Simulation summary

Formula	Space group	Case	Functional	Remark	Result
SmVO4	P21/c	temperature: 600	Boltzmann equation in r2SCAN+U	-	mean lattice thermal conductivity in r2SCAN+U at 600 K 1.52 W/(m K); lattice thermal conductivity in its worst direction at 600 K by the Boltzmann equation in r2SCAN+U 1.43 W/(m K); ratio of the best direction's lattice thermal conductivity to the worst's at 600 K by the Boltzmann equation in r2SCAN+U 1.16; mean width of the phonons, as a share of their frequency, at 600 K by the Boltzmann equation in r2SCAN+U 6.63 %; share of the lattice thermal conductivity that is tunnelling between modes at 600 K by the Boltzmann equation in r2SCAN+U 42.06 %
orthorhombic LaCr3O6	Pnma	temperature: 600	Boltzmann equation in r2SCAN+U	without scattering by spins	mean lattice thermal conductivity in r2SCAN+U at 600 K 3.80 W/(m K); lattice thermal conductivity in its worst direction at 600 K by the Boltzmann equation in r2SCAN+U 2.96 W/(m K); ratio of the best direction's lattice thermal conductivity to the worst's at 600 K by the Boltzmann equation in r2SCAN+U 1.73
rhombohedral AlCrO3	R3c	temperature: 600	Boltzmann equation in r2SCAN+U	without scattering by spins	mean lattice thermal conductivity in r2SCAN+U at 600 K 13.7 W/(m K); lattice thermal conductivity in its worst direction at 600 K by the Boltzmann equation in r2SCAN+U 13.23 W/(m K); ratio of the best direction's lattice thermal conductivity to the worst's at 600 K by the Boltzmann equation in r2SCAN+U 1.10